At the ωB97X-D3(BJ) level, gaseous MoH2F4⁻ (doublet, anion of: tetrafluorodihydridomolybdenum) shows a Mo–H distance (center to ligand) of 1.651 Å, a min. Mo-F distance (centre to ligand) of 1.917 Å, a center-to-ligand d_max(Mo–F) of 1.932 Å, a min ∠F-Mo-F of 89 °, a θ_max(F–Mo–F) of 173 ° and a minimum bond angle θ(F–Mo–H) of 79 °.

At the ωB97X-D3(BJ) level, the gas-phase ligand exchange Mo(CH2CHCH2)Cp(CO)2 + AlH3 → MoH(CH2CHCH2)(CO)2 + AlH2Cp shows a length of the new molybdenum–hydrogen bond in the first reaction product of 1.75 Å, a Mayer bond index for the Mo-H bond formed in the first product of 0.87, a partial atomic charge (Hirshfeld) on Mo in product 1 of 0.45 e, an interatomic distance R(Al-C) of the newly created bond in the second product of 2.23 Å, a Mayer's bond order for the new aluminum-carbon bond in the second-listed product of 1.88 and a q(Al) (Hirshfeld, second product) of 0.40 e.

At the ωB97X-D3(BJ) level, the reactant complex of the gas-phase reaction MoH2Cp2 + C6H5OH → MoH(OC6H5)Cp2 + H2 (singlet; second reactant: a molecular model of a phenolic hydroxyl; surface modeled: an oxidised carbon mask, or a resist) shows a length of the Mo–H bond that is cleaved in the reaction of 1.68 Å, a Mayer bond index of the Mo-H bond that the reaction cleaves of 0.81, a length of the H–O bond that is cleaved in the reaction of 0.98 Å, a Mayer bond index of the H-O bond that the reaction cleaves of 0.91, a r(Mo–O) for the bond made in the reaction of 3.62 Å and a Mo-O MBO (bond formed on reaction) of 0.00.